DFT results

Calculations on PdFe4Nb5 [C2/m, No. 12] with r²SCAN, quasi-harmonic to first order yield an average linear CTE at 300 K (r2SCAN) of 7.3 10⁻⁶/K, an average linear thermal expansion coefficient from 300 to 1000 K calculated with r2SCAN of 7.7 10⁻⁶/K, a mode-averaged Grüneisen parameter at 300 K calculated with the r²SCAN functional of 1.45 and a constant-volume thermal pressure coefficient at 300 K from the r2SCAN functional of 3.79 MPa/K.
Calculations on BiPO4 [P213, No. 198] with r²SCAN, quasi-harmonic to first order yield an average linear CTE at 300 K (r2SCAN) of 14.7 10⁻⁶/K, an average linear thermal expansion coefficient from 300 to 1000 K calculated with r2SCAN of 15.8 10⁻⁶/K, a mode-averaged Grüneisen parameter at 300 K calculated with the r²SCAN functional of 1.06 and a constant-volume thermal pressure coefficient at 300 K from the r2SCAN functional of 2.30 MPa/K.
In the lab, ZrO2 (P42/nmc) shows a linear thermal expansion coefficient of 10.5 10⁻⁶/K (tetragonal, 273 to 1273 K). With r²SCAN, quasi-harmonic to first order, we obtain for t-ZrO2 an average linear CTE at 300 K (r2SCAN) of 10.6 10⁻⁶/K, an average linear thermal expansion coefficient from 300 to 1000 K calculated with r2SCAN of 11.9 10⁻⁶/K, a mode-averaged Grüneisen parameter at 300 K calculated with the r²SCAN functional of 2.02 and a constant-volume thermal pressure coefficient at 300 K from the r2SCAN functional of 5.58 MPa/K.
In experiments on MoC (phase not stated), the linear thermal expansion coefficient is 5.7 10⁻⁶/K (293 to 1273 K). Calculations on MoC [I41md] with r²SCAN, quasi-harmonic to first order yield an average linear CTE at 300 K (r2SCAN) of 4.0 10⁻⁶/K, an average linear thermal expansion coefficient from 300 to 1000 K calculated with r2SCAN of 5.1 10⁻⁶/K, a mode-averaged Grüneisen parameter at 300 K calculated with the r²SCAN functional of 1.51 and a constant-volume thermal pressure coefficient at 300 K from the r2SCAN functional of 4.27 MPa/K.
Calculations on cubic OsBaO3 with r²SCAN, quasi-harmonic to first order yield an average linear CTE at 300 K (r2SCAN) of 8.2 10⁻⁶/K, an average linear thermal expansion coefficient from 300 to 1000 K calculated with r2SCAN of 9.4 10⁻⁶/K, a mode-averaged Grüneisen parameter at 300 K calculated with the r²SCAN functional of 1.72 and a constant-volume thermal pressure coefficient at 300 K from the r2SCAN functional of 4.63 MPa/K.
With r²SCAN, quasi-harmonic to first order, we obtain for Th4NiN4 [I4/mmm, No. 139] an average linear CTE at 300 K (r2SCAN) of 6.6 10⁻⁶/K, an average linear thermal expansion coefficient from 300 to 1000 K calculated with r2SCAN of 7.4 10⁻⁶/K, a mode-averaged Grüneisen parameter at 300 K calculated with the r²SCAN functional of 1.53, a constant-volume thermal pressure coefficient at 300 K from the r2SCAN functional of 3.36 MPa/K, a r2SCAN lattice thermal expansion coefficient (1/a)(da/dT) at 300 K of 6.4 10⁻⁶/K and a coefficient of thermal expansion αb in the b direction at 300 K calculated with r2SCAN of 6.4 10⁻⁶/K.
Calculations on K2Sn2Se3 [P213] with r²SCAN, quasi-harmonic to first order yield an average linear CTE at 300 K (r2SCAN) of 27.7 10⁻⁶/K, a mode-averaged Grüneisen parameter at 300 K calculated with the r²SCAN functional of 1.24 and a constant-volume thermal pressure coefficient at 300 K from the r2SCAN functional of 1.56 MPa/K.
With r²SCAN, quasi-harmonic to first order, we obtain for Re4OsC [Pmm2] an average linear CTE at 300 K (r2SCAN) of 4.7 10⁻⁶/K, an average linear thermal expansion coefficient from 300 to 1000 K calculated with r2SCAN of 5.1 10⁻⁶/K, a mode-averaged Grüneisen parameter at 300 K calculated with the r²SCAN functional of 2.01 and a constant-volume thermal pressure coefficient at 300 K from the r2SCAN functional of 5.65 MPa/K.
Calculations on Rh4As3 [Pnma, No. 62] with r²SCAN, quasi-harmonic to first order yield an average linear CTE at 300 K (r2SCAN) of 9.5 10⁻⁶/K, an average linear thermal expansion coefficient from 300 to 1000 K calculated with r2SCAN of 9.9 10⁻⁶/K, a mode-averaged Grüneisen parameter at 300 K calculated with the r²SCAN functional of 2.03 and a constant-volume thermal pressure coefficient at 300 K from the r2SCAN functional of 5.14 MPa/K.
With r²SCAN, quasi-harmonic to first order, we obtain for Tc3Li6N6HF2 [P63/mcm, No. 193] an average linear CTE at 300 K (r2SCAN) of 12.6 10⁻⁶/K, a mode-averaged Grüneisen parameter at 300 K calculated with the r²SCAN functional of 1.50, a constant-volume thermal pressure coefficient at 300 K from the r2SCAN functional of 4.89 MPa/K, a r2SCAN lattice thermal expansion coefficient (1/a)(da/dT) at 300 K of 8.4 10⁻⁶/K, a coefficient of thermal expansion αb in the b direction at 300 K calculated with r2SCAN of 8.4 10⁻⁶/K and a c-axis CTE at 300 K (r2SCAN) of 20.8 10⁻⁶/K.
With r²SCAN, quasi-harmonic to first order, we obtain for Mn2BN [P-6m2] an average linear CTE at 300 K (r2SCAN) of 6.2 10⁻⁶/K, an average linear thermal expansion coefficient from 300 to 1000 K calculated with r2SCAN of 8.1 10⁻⁶/K, a mode-averaged Grüneisen parameter at 300 K calculated with the r²SCAN functional of 1.68 and a constant-volume thermal pressure coefficient at 300 K from the r2SCAN functional of 6.17 MPa/K.
Calculations on Ti4HfAs3 [Pnma, No. 62] with r²SCAN, quasi-harmonic to first order yield an average linear CTE at 300 K (r2SCAN) of 9.9 10⁻⁶/K, an average linear thermal expansion coefficient from 300 to 1000 K calculated with r2SCAN of 10.5 10⁻⁶/K, a mode-averaged Grüneisen parameter at 300 K calculated with the r²SCAN functional of 1.78, a constant-volume thermal pressure coefficient at 300 K from the r2SCAN functional of 4.20 MPa/K, a r2SCAN lattice thermal expansion coefficient (1/a)(da/dT) at 300 K of 17.5 10⁻⁶/K and a coefficient of thermal expansion αb in the b direction at 300 K calculated with r2SCAN of 5.4 10⁻⁶/K.
With r²SCAN, quasi-harmonic to first order, we obtain for ZnBe2Si3N6 [Cm] an average linear CTE at 300 K (r2SCAN) of 4.1 10⁻⁶/K, an average linear thermal expansion coefficient from 300 to 1000 K calculated with r2SCAN of 6.1 10⁻⁶/K, a mode-averaged Grüneisen parameter at 300 K calculated with the r²SCAN functional of 1.04 and a constant-volume thermal pressure coefficient at 300 K from the r2SCAN functional of 2.67 MPa/K.
With r²SCAN, quasi-harmonic to first order, we obtain for RaRbAs [F-43m, No. 216] an average linear CTE at 300 K (r2SCAN) of 18.6 10⁻⁶/K, a mode-averaged Grüneisen parameter at 300 K calculated with the r²SCAN functional of 1.26 and a constant-volume thermal pressure coefficient at 300 K from the r2SCAN functional of 1.16 MPa/K.
In the lab, Bi2O3 (P21/c) shows a linear thermal expansion coefficient of 14 10⁻⁶/K (α, 298 to 1003 K, mean over a temperature range). Calculations on bismite (Bi2O3) with r²SCAN, quasi-harmonic to first order yield an average linear CTE at 300 K (r2SCAN) of 9.3 10⁻⁶/K, an average linear thermal expansion coefficient from 300 to 1000 K calculated with r2SCAN of 9.3 10⁻⁶/K, a mode-averaged Grüneisen parameter at 300 K calculated with the r²SCAN functional of 0.64 and a constant-volume thermal pressure coefficient at 300 K from the r2SCAN functional of 1.36 MPa/K.
With r²SCAN, quasi-harmonic to first order, we obtain for WBeN2 [R3m, No. 160] an average linear CTE at 300 K (r2SCAN) of 4.9 10⁻⁶/K, an average linear thermal expansion coefficient from 300 to 1000 K calculated with r2SCAN of 6.6 10⁻⁶/K, a mode-averaged Grüneisen parameter at 300 K calculated with the r²SCAN functional of 1.48 and a constant-volume thermal pressure coefficient at 300 K from the r2SCAN functional of 4.35 MPa/K.